compound  space group  case  theory  result  experimental value
CaCo4Sn2Sb10  P1  temperature: 300, bands: hse06, carriers: electrons, doping: 19  perturbation theory (r²SCAN)  electronic permittivity, as AMSET was given it 32.0  -
SrMoO4  P2_1/c  -  r²SCAN+U  shear modulus 21 GPa; Young's modulus 55 GPa  SrMoO4 (I41/a): shear modulus 36.37 GPa (298 K, Hill average from single-crystal elastic constants, ultrasonic pulse), Young's modulus 87 GPa
FeNi2Cu  P4/mmm  -  DFT (r2SCAN)  shear modulus 80 GPa; Young's modulus 210 GPa  -
Cs2HgCdBr6  Fm-3m  -  DFT (r2SCAN)  formation energy -1.32 eV per atom  -
ZrAuIn  F-43m  -  hybrid DFT (HSE06)  calculated band gap 0.68 eV  -
MoRe3O8  P2  -  isotropic Eliashberg theory in PBEsol  superconducting temperature by isotropic Eliashberg theory 0.0 K  -
Ba4Si4O11  P2_1  -  DFT (r2SCAN)  volume 16.6 Å³ per atom  -
MgV2O4  I41/amd  -  DFT (r2SCAN)  bulk modulus 177 GPa  -
FeCo2Be3Si2  P4/mmm  -  DFT (r2SCAN)  largest atomic moment 0.51 μB; magnetisation 0.00 T; size of the spin polarisation at Fermi level 0.00 %; lead of parallel spins over the best other order -4.6 meV per magnetic atom  -
NiS  Pm-3m  -  DFT (r2SCAN)  shear modulus 48 GPa; Young's modulus 124 GPa  -
BaLaSbTe  P4/mmm  temperature: 300  Boltzmann equation in PET-MAD, on a structure that the potential relaxed and DFT didn't  mean lattice thermal conductivity at 300 K by the Boltzmann equation in a learned potential 4.77 W/(m K); lattice thermal conductivity in its best direction at 300 K by the Boltzmann equation in a learned potential 5.29 W/(m K); lattice thermal conductivity in its worst direction at 300 K by the Boltzmann equation in a learned potential 3.73 W/(m K); ratio of the best direction's lattice thermal conductivity to the worst's at 300 K by the Boltzmann equation in a learned potential 1.42; mean lattice thermal conductivity with one isotope of each element at 300 K by the Boltzmann equation in a learned potential 4.81 W/(m K); mean width of the phonons, as a share of their frequency, at 300 K by the Boltzmann equation in a learned potential 2.60 %  -
FeSb2C6O6F12  P4/mnc  -  r²SCAN+U+rVV10  net magnetic moment 0.00 μB per atom  -
Ca2In4As3P  P3m1  -  r²SCAN+rVV10  bulk modulus 57 GPa  -
beta-NaFeO2-type MgSnN2  -  -  r²SCAN+rVV10  density 5.14 g/cm³; energy above competing phases -140 meV/atom; cohesive energy 4.26 eV/atom  -
Zr3Nb2N6  P6_3/mmc  -  hybrid DFT (HSE06)  net magnetic moment 0.00 μB per atom  -
(011)-oriented Na2AlNbO5 surface  Ima2  -  DFT (r2SCAN)  surface energy 1.04 J/m²  -
full-Heusler Ba2AuSb  -  -  r²SCAN+rVV10  volume 34.6 Å³ per atom  -
TlTaO3  R-3  -  hybrid DFT (HSE06)  formation energy -2.33 eV per atom  -
TiW3C3  Pm-3m  -  DFT (r2SCAN)  formation energy -0.25 eV per atom  -
Y4ZrRu2N  C2/c  -  DFT (r2SCAN)  calculated band gap 0.00 eV  -
Sc2OS  R3m  -  DFT (r2SCAN)  volume 14.3 Å³ per atom  -
(011)-oriented TlBi2SbTe2I6 surface  C2  -  r²SCAN+rVV10  surface energy 0.22 J/m²  -
CaMg2Bi2  P-3m1  temperature: 300, grain: 50, mass of: Mg, mass: 9.0  Boltzmann equation in r²SCAN, with Mg's mass set to 9  share of the lattice thermal conductivity that is tunnelling between modes at 300 K by the Boltzmann equation in r2SCAN, with one element's mass changed 1.30 %; share of the heat-carrying phonons' scattering that is by four-phonon collisions at 300 K by the Boltzmann equation in r2SCAN, with one element's mass changed 12.7 %; free path beyond which half of the heat is carried at 300 K by the Boltzmann equation in r2SCAN, with one element's mass changed 63.0 nm; lattice thermal conductivity along a at 300 K by the Boltzmann equation in r2SCAN, with one element's mass changed 5.25 W/(m K); lattice thermal conductivity along b at 300 K by the Boltzmann equation in r2SCAN, with one element's mass changed 5.25 W/(m K); lattice thermal conductivity along c at 300 K by the Boltzmann equation in r2SCAN, with one element's mass changed 5.45 W/(m K)  -
GaGeCN  P3m1  -  hybrid DFT (HSE06)  volume 11.6 Å³ per atom  -
Ca2MgTe3  R-3m  (01-15) surface  r²SCAN+rVV10  surface energy 0.53 J/m²  -
Ga2SnTe4  I422  -  r²SCAN+rVV10  density 5.90 g/cm³; energy above competing phases 60 meV/atom; cohesive energy 3.07 eV/atom  -
Cu2CdSiS4  Pmn21  temperature: 600, bands: hse06, doping: 21  r²SCAN's bands fitted to HSE06's (with spin-orbit coupling)  band gap of the bands used, in HSE06 with spin-orbit coupling, negative for an overlap 2.33 eV  -
(111)-oriented Zr2Si3 surface  Pmmn  -  DFT (r2SCAN)  surface energy 1.57 J/m²  -
LaZn3Si  I4mm  -  DFT (r2SCAN)  density 6.44 g/cm³; cohesive energy 3.11 eV/atom; states at Fermi level 0.267 per eV per atom  -
MgSb2  P2_1/c  -  r²SCAN+rVV10  shear modulus 14 GPa; Young's modulus 37 GPa  -
GeSi15C16  I-43m  -  hybrid DFT (HSE06)  volume 10.4 Å³ per atom  -
(10-10)-oriented Au3BS3 surface  P-3m1  -  r²SCAN+rVV10  surface energy 0.21 J/m²  -